Computed values

## MgYGaSnN4 (Pm)
GGA-PBE results
mean electron mass: 0.18 m_e

## Ba2SrTi2SnO9 (Cmmm)
GGA-PBE results
remark: doubtful
mean electron mass: 1.51 m_e

## MnZrO3 (R-3), cell parameters taken from MnTiO3
GGA-PBEsol results
remark: doubtful
mean electron mass: 1.63 m_e

## Zn4SSe2Te (Aem2)
GGA-PBE results
mean electron mass: 0.10 m_e

## α-NaOH (Cmcm), +3.6% shear strain between [100] and [010]
GGA-PBE results
mean electron mass: 0.49 m_e

## Na3Cl2I (P-3m1)
GGA-PBE results
mean electron mass: 0.37 m_e

## HfGeSi2O8 (P3m1)
GGA-PBEsol results
mean electron mass: 0.67 m_e

## Cu2InAlO4 (P-3m1)
vdW-DF-C09 results
mean electron mass: 0.48 m_e

## MgCd2ZnTe4 (Cm)
GGA-PBEsol results
mean electron mass: 0.10 m_e

## Tl6VNbO8 (Amm2)
GGA-PBE results
mean electron mass: 0.72 m_e

## orthorhombic tin monoselenide (Pnma), under biaxial strain of +2.4% in the (100) plane, other dimensions fixed
rev-vdW-DF2 results
mean electron mass: 0.19 m_e

## WMo3SeTe7 (P3m1), -1.5% (0001) biaxial strain
r2SCAN+rVV10 results
mean electron mass: 0.52 m_e

## Cs2PbGeO4 (C2)
DFT-LDA results
mean electron mass: 1.27 m_e

## La3Y3TaNbO14 (P1)
GGA-PBE results
remark: doubtful
mean electron mass: 1.71 m_e

## YScIn2N4 (Cm), +4.5% shear strain between [001] and [010]
GGA-PBEsol results
mean electron mass: 0.16 m_e

## YTaO4 (yttrium tantalate) (P-4m2)
GGA-PBE results
remark: doubtful
mean electron mass: 0.71 m_e

## ZrO2 (zirconium dioxide) (Pca21)
GGA-PBEsol results
remark: doubtful
mean electron mass: 1.81 m_e

## LiLaHfTiO6 (F-43m)
GGA-PBE results
remark: doubtful
mean electron mass: 0.66 m_e

## In2Sb2S3Se3 (R3m), at 1 gigapascals
r²SCAN results
remark: doubtful
mean electron mass: 0.25 m_e

## cinnabar-type mercury(II) oxide
r2SCAN+D3(BJ) results
mean electron mass: 2.16 m_e

## WS2 (P63/mmc), +2.4% uniaxial strain along [11-20], other dimensions held
PBE+D3(BJ) results
remark: doubtful
mean electron mass: 0.55 m_e

## ScInGa2S6 (P-3m1)
GGA-PBE results
mean electron mass: 0.18 m_e

## GeSn5N8 (R-3m)
GGA-PBEsol results
mean electron mass: 0.10 m_e

## MgZnTe2 (P3m1), -2.4% (0001) biaxial strain
GLLB-SC results
mean electron mass: 0.15 m_e